Q: What does r2SCAN give for an O atom (bonded to 2 In, 1 Ga and 1 Zn; 2.83 Å from the defect) at an O vacancy (charge 0; the missing O was bonded to 1 In, 2 Ga and 1 Zn; nearest metals Zn at 1.7 Å, Ga at 1.8 Å, Ga at 1.9 Å, In at 2.5 Å and Zn at 3.7 Å) in amorphous InGaZnO4 of low density (5.24 g/cm³) (remark: not checked against measurements; a learned potential made the glass; with the core hole its sign may differ)?
A: The O 1s binding energy shift in the initial-state approximation, relative to the O mean in the pristine film is 0.16 eV and the initial-state contribution to the O 1s binding energy shift, referenced to the same atom with no defect present is 0.19 eV.